CGa$_2$S (#115) | PBE0 | computed band gap 1.77 eV